At the DFT (LDA) level, an ultrathin sheet of BiSbSe2Te shows a valence band maximum below the vacuum level of 5.7 eV.